Formula, Symmetry, Functional, Remark, ΔHf [eV atom⁻¹], lab value
cubic scandium(III) oxide, -, optB86b-vdW, -, -3.8, "formation enthalpy -1908 kJ/mol (cubic, 298 K)"
rock salt niobium(IV) carbide, -, optB86b-vdW, -, -0.6, "formation enthalpy -138.1 kJ/mol (cubic, 298 K)"
Hf3Ge2, "P4/mbm, tetragonal", "r2SCAN, corrected for spin-orbit coupling", -, -0.8, -
cubic zinc(II) selenide, -, optB88-vdW, -, -0.7, "formation enthalpy -170.5 kJ/mol (α, 298.15 K, third-law evaluation, transpiration vapour pressure)"
double perovskite cesium sodium iron chloride, "Fm-3m, cubic", vdW-DF2, -, -1.8, -
neodymium sesquitelluride, "Pnma, orthorhombic", LDA, -, -1.5, Nd2Te3 (phase not stated): formation enthalpy -190 kcal/mol (298 K)
In2BP3O12, "P63/m, hexagonal", rev-vdW-DF2, -, -2.2, -
iridium triarsenide, "Im-3, cubic", LAK, -, -0.5, -
CsSbS2, "P21/c, monoclinic", BEEF-vdW, -, -0.8, -
defect chalcopyrite CdGa2S4, I-4, r2SCAN+D4, -, -0.9, -
rock salt europium monosulfide, -, vdW-DF-cx, -, -2.3, "formation enthalpy -451.9 kJ/mol (cubic, 298 K)"
pentasilver orthoperiodate, "R-3c, rhombohedral", r2SCAN+D3, -, -0.3, -
LaTi2Al20, "Fd-3m, cubic", PBE, -, -0.2, -
Zn2GeO4, R-3, PBE, -, -1.5, -
titanium(IV) bromide, "Pa-3, cubic", r²SCAN, -, -1.4, "formation enthalpy -619.6 kJ/mol, or -1.284 eV/atom (298 K)"
PrAlO3, R-3c, revPBE+D3, -, -3.2, -
sodium octaborate, "P21/c, monoclinic", PBE0, -, -2.5, formation enthalpy -5902.8 kJ/mol (298 K)
trieuropium tetrasulfide, "I-43d, cubic", BLYP, -, -2.0, -
KY(TeO3)2, "Pnma, orthorhombic", r2SCAN+rVV10, -, -2.1, -
dithallium telluride, "C2/c, monoclinic", BLYP, it relaxed far from the starting structure, -0.4, formation enthalpy -19.2 kcal/mol (298 K)
In(OH)3, R-3, vdW-DF3-opt2, -, -1.3, In(OH)3 (Im-3): formation enthalpy -895 kJ/mol (298 K)
mercury dichloride, "Pnma, orthorhombic", BEEF-vdW, it relaxed far from the starting structure, -0.7, "formation enthalpy -224.3 kJ/mol, or -0.7749 eV/atom (orthorhombic)"
sodium hydride, "Fm-3m, cubic", OFR2, -, -0.3, "formation enthalpy -56.6 kJ/mol (NaCl type, 298 K)"
trititanic acid, "C2/m, monoclinic", r²SCAN, -, -2.7, -